Relaxed structures from a DFT study of one impact of a neutral 25 eV Ar atom on α-quartz SiO2(0001) with 9.7 geminal silanols per nm², after adding 2.8 HCl per nm²; incident along the normal, aimed at a point 0.1 Å from the highest Si atom, on a line that passes 1.83 Å from H 1.2 Å above the top and 1.46 Å from H 0.7 Å above the top

They can include metastable forms, forms that only their symmetry keeps from distorting, and reference structures, such as a clean host or a free molecule. Many lattices were held, and may come from another functional. Learned potentials proposed many of the starting structures, and made any amorphous part.

A slab after an impact (4 Cl, 32 H, 84 O and 35 Si atoms), relaxed in r2SCAN with the first 49 atoms held:
155
Lattice="6.4392 11.153 0 -12.8783 0 0 0 0 25.6" pbc="T T F"
O -7.98 0.035 2
H 0.004 0.703 2.009
O 0.299 1.628 2
H -4.596 2.296 2.009
O -4.301 3.221 2
H -9.195 3.89 2.009
O -8.9 4.815 2
H -0.916 5.483 2.009
O -0.621 6.408 2
H -5.515 7.076 2.009
O -5.221 8.001 2
H 2.764 8.669 2.009
O 3.058 9.595 2
H -1.836 10.263 2.009
H -6.244 0.006 2.192
H -10.844 1.599 2.192
H -2.565 3.192 2.192
H -7.164 4.786 2.192
H 1.115 6.379 2.192
H -3.485 7.972 2.192
H 4.794 9.565 2.192
O -5.337 0.274 2.441
O -9.937 1.867 2.441
O -1.658 3.46 2.441
O -6.257 5.053 2.441
O 2.022 6.647 2.441
O -2.578 8.24 2.441
O -7.177 9.833 2.441
Si -8.772 0.968 3.098
Si -0.493 2.562 3.098
Si -5.092 4.155 3.098
Si 3.187 5.748 3.098
Si -1.413 7.341 3.098
Si -6.012 8.935 3.098
Si 2.267 10.528 3.098
O -3.202 0.513 3.697
O -7.801 2.107 3.697
O 0.478 3.7 3.697
O -4.122 5.293 3.697
O -8.721 6.887 3.697
O -0.442 8.48 3.697
O -5.042 10.073 3.697
O -0.869 1.538 4.291
O -5.468 3.131 4.291
O -10.068 4.724 4.291
O -1.789 6.317 4.291
O -6.388 7.911 4.291
O 1.891 9.504 4.291
O -2.709 11.097 4.291
Si -2.134 0.745 4.89
Si -6.743 2.35 4.901
Si 1.56 3.908 4.914
Si -3.072 5.526 4.901
Si -7.669 7.137 4.904
Si 0.571 8.799 4.927
Si -3.985 10.311 4.905
O -6.107 0.99 5.49
O -2.603 4.108 5.523
O -3.491 8.9 5.534
O 4.906 10.512 5.465
O -10.854 2.551 5.648
O -7.201 5.745 5.573
O 1.045 7.429 5.698
O -7.514 3.21 6.045
O -2.858 1.563 6.089
O 0.962 4.838 6.126
O -3.804 6.366 6.079
O 4.492 7.994 6.084
O -0.179 9.665 6.068
O -4.728 11.14 6.078
Si -6.63 0.023 6.691
Si -2.974 3.053 6.703
Si -7.588 4.665 6.712
Si 0.695 6.275 6.75
Si -3.848 7.851 6.718
Si 4.492 9.507 6.653
Si -11.189 1.433 6.8
O -8.052 0.616 7.102
O 3.004 9.911 7.121
O 0.177 1.712 7.346
O -4.461 3.284 7.299
O -9.093 4.99 7.31
O -5.316 8.129 7.343
O -0.789 6.274 7.354
O -5.564 0.043 7.929
O -1.918 3.211 7.925
O -2.755 7.916 7.919
O 5.494 9.64 7.916
O -10.18 1.458 8.047
O -6.557 4.748 7.953
O 1.748 6.58 8.175
Si 2.223 10.482 8.417
Si -0.605 2.487 8.533
Si -5.234 4.01 8.535
Si -6.06 8.942 8.54
Si -8.778 0.761 8.619
Si -1.536 7.101 8.558
Si 3.166 5.621 8.652
O -1.853 10.387 8.967
O -4.274 5.152 9.147
O -0.324 8.014 9.145
O 0.343 3.635 9.163
O -5.088 10.053 9.17
O -3.354 0.353 9.308
O -8.716 6.666 9.324
O 2.011 9.154 9.339
O -7.959 1.971 9.354
Si 1.218 7.792 9.48
O -1.033 1.498 9.742
O -5.574 2.979 9.723
O 2.64 4.584 9.738
O -1.997 6.171 9.785
O -6.497 7.973 9.756
H -1.944 10.029 9.867
O -9.886 0.512 10.37
Si -2.248 0.683 10.431
Si 1.353 3.839 10.413
Si -3.348 5.525 10.414
Si -6.845 2.271 10.479
Si -7.619 7.071 10.476
Si -4.328 10.3 10.603
H -10.387 1.366 10.661
O 1.635 7.166 10.879
O -3.249 9.163 10.984
O -6.381 0.867 11.156
O -11.143 2.493 11.182
H -3.208 3.322 11.183
O -6.811 5.874 11.166
H -3.568 8.262 11.247
O 4.889 10.578 11.159
H 1.195 6.335 11.256
H 4.536 9.66 11.327
O -2.939 4.258 11.351
H -7.121 4.938 11.397
O -4.057 6.636 11.368
O 0.701 4.898 11.488
O -3.031 1.596 11.557
O -7.34 3.372 11.574
H -5.002 6.447 11.576
O 4.463 8.028 11.552
H -6.362 10.6 11.567
H 3.586 7.702 11.835
O -5.409 10.459 11.806
H -5.822 0.932 11.944
H -10.584 2.644 12.116
H -8.09 3.168 12.239
H 0.359 4.526 12.329
H -2.535 1.713 12.391
H -2.004 4.026 12.713
H -5.419 9.394 13.177
Cl -9.571 2.954 13.442
Cl -1.218 3.503 13.646
Cl -5.439 8.485 14.131
H -7.545 7.264 14.313
Cl -8.455 6.36 14.454
